r²SCAN gives RuNi5Cu2 (Immm) an E_f of 0.1 eV/atom.
HSE06 predicts that a neutral Sr monovacancy in ordered Sr0.5Ca0.5Ag (Pmma) (32-atom cell) has a DOS within ~0.4 eV of EF of 0.468 states/eV per atom.
HSE06 predicts that Se at the Sb position in Sr2CdAsSb (Cmc2_1) (1 in 6) has a calculated max. energy gap near EF of 0.955 eV and a calculated E_LUMO − E_HOMO of 0.000 eV.
HSE06 gives N at the O position (site 6 of 6) in SrO6Br2 (Cc) (1 in 24) (remark: doubtful) a calculated max. energy gap near EF of 2.896 eV.
LDA predicts that the (010) surface of TiCoSi (P21/m) (7.3 Å film) (remark: doubtful: it includes the strain energy of another functional's geometry) has an E_surf of 2.9 J/m².
PBEsol predicts that Al substituting for Sn in La2Ga2Sn (P4/mbm) (1 in 6) has an energy of substitution of 0.7 eV.
LDA gives the (10-11) surface of GeSb2Te4 (R-3m) (7.3 Å film) an electron work function of 4.8 eV.
PBEsol predicts that Sn5SiGe8 (Cm) has a DOS within ~0.4 eV of EF of 0.074 states/eV per atom and a mixing energy relative to Sn3Ge4 and Si3Ge4 in the C2/m structure of 13.12 meV per atom.
MACE-MPA-0 (machine-learned potential) gives Cd at the Pd position (site 1 of 3) in Sr2Pd4ZnP3 (P-4m2) (1 in 16) an energy of substitution of 0.9 eV.
r²SCAN predicts that F substituting for O in Sr3NiPbO6 (R-3c) (1 in 24) has a total magnetization of the cell of 9 μ_B and a maximum site-projected spin moment of 1.639 μ_B.
PET-OMat-S (machine-learned potential) predicts that sodium copper trifluoride (Pnma) has an average volume per atom of 12 Å³/atom.
r2SCAN+D3(BJ)-ATM predicts that BaMg2Ga6 (Immm) has a DOS within ~0.4 eV of EF of 0.297 states/eV per atom.